{"compound": "Ti2TcAl", "space_group": "Fm-3m", "method": "DFT (r2SCAN)", "bulk modulus [GPa]": 170}
{"compound": "HfAuGa", "space_group": "P-6m2, No. 187", "method": "DFT (r2SCAN)", "bulk modulus [GPa]": 145}
{"compound": "ordered EuGa0.5Al1.5", "space_group": "R-3m, No. 166", "method": "DFT (r2SCAN)", "bulk modulus [GPa]": 59}
{"compound": "ordered Ba0.5Sr0.5TiO3", "space_group": "Fm-3m, No. 225", "method": "DFT (r2SCAN)", "bulk modulus [GPa]": 185}
{"compound": "K2CdO2", "space_group": "Pbcn, No. 60", "method": "r²SCAN+rVV10", "bulk modulus [GPa]": 49}
{"compound": "HfCrGe", "space_group": "I4/mmm, No. 139", "system": "NM calculation", "method": "DFT (r2SCAN)", "bulk modulus [GPa]": 170}
{"compound": "Ta2Ru5IrB", "space_group": "P4/nmm, No. 129", "method": "DFT (r2SCAN)", "bulk modulus [GPa]": 309}
{"compound": "Bi2C40(CO3)3", "space_group": "P321, No. 150", "method": "r²SCAN+rVV10", "bulk modulus [GPa]": 123}
{"compound": "NaAu2AsP2", "space_group": "C2/c, No. 15", "method": "r²SCAN+rVV10", "bulk modulus [GPa]": 62}
{"compound": "lead chloroiodide", "space_group": "P4/nmm, No. 129", "method": "r²SCAN+rVV10", "bulk modulus [GPa]": 36}
{"compound": "ScTaAl3C4", "space_group": "P-6m2", "method": "DFT-PBE", "bulk modulus [GPa]": 190}
{"compound": "PaBO4", "space_group": "I41/amd, No. 141", "method": "DFT (r2SCAN)", "bulk modulus [GPa]": 219}
{"compound": "AgBiPd2O6", "space_group": "Cmmm, No. 65", "method": "r²SCAN+rVV10", "bulk modulus [GPa]": 176}
{"compound": "Ta7W9Mo2", "space_group": "P-3m1", "method": "DFT (r2SCAN)", "bulk modulus [GPa]": 267}
{"compound": "BiIr2SbS2", "space_group": "P21, No. 4", "method": "r²SCAN+rVV10", "bulk modulus [GPa]": 149}
{"compound": "TiTaO4", "space_group": "Cmmm", "method": "DFT-PBE", "bulk modulus [GPa]": 205}
{"compound": "ordered Ti2Cd0.5Zn0.5", "space_group": "P4/mmm, No. 123", "system": "NM calculation", "method": "DFT (r2SCAN)", "bulk modulus [GPa]": 106}
{"compound": "CsHg2TlAs2", "space_group": "P-3m1, No. 164", "method": "r²SCAN+rVV10", "bulk modulus [GPa]": 34}
{"compound": "Mo3B2", "space_group": "P4/mbm, No. 127", "method": "DFT (r2SCAN)", "bulk modulus [GPa]": 315}
{"compound": "B2C2N", "space_group": "I41/amd, No. 141", "method": "DFT (r2SCAN)", "bulk modulus [GPa]": 364}
{"compound": "Ca2Rh5B4", "space_group": "Fmmm, No. 69", "method": "DFT-PBE", "bulk modulus [GPa]": 159}
{"compound": "VCrH2", "space_group": "R-3m, No. 166", "system": "NM calculation", "method": "DFT (r2SCAN)", "bulk modulus [GPa]": 234}
{"compound": "KAu2", "space_group": "Fd-3m", "system": "no spin", "method": "DFT (r2SCAN)", "bulk modulus [GPa]": 66}
{"compound": "RbSi3As3", "space_group": "Cmc21, No. 36", "system": "NM calculation", "method": "DFT (r2SCAN)", "bulk modulus [GPa]": 28}
{"compound": "Zr2BeB3", "space_group": "P6/mmm, No. 191", "method": "DFT (r2SCAN)", "bulk modulus [GPa]": 206}
{"compound": "KNa2Sb", "space_group": "Fm-3m, No. 225", "method": "DFT (r2SCAN)", "bulk modulus [GPa]": 21}
{"compound": "ZrNi2", "space_group": "Fd-3m, No. 227", "method": "DFT (r2SCAN)", "bulk modulus [GPa]": 181}
{"compound": "ScBeP", "space_group": "P63/mmc, No. 194", "method": "DFT (r2SCAN)", "bulk modulus [GPa]": 121}
{"compound": "CsZn4Sb3", "space_group": "P4/mmm", "method": "r²SCAN+rVV10", "bulk modulus [GPa]": 32}
{"compound": "SrLa2Se4", "space_group": "I-42d, No. 122", "method": "DFT (r2SCAN)", "bulk modulus [GPa]": 58}
{"compound": "SrIrSi", "space_group": "P4/nmm, No. 129", "method": "DFT (r2SCAN)", "bulk modulus [GPa]": 43}
{"compound": "ordered Ba0.5Sr0.5Rh2As2", "space_group": "P4/mmm, No. 123", "method": "DFT (r2SCAN)", "bulk modulus [GPa]": 84}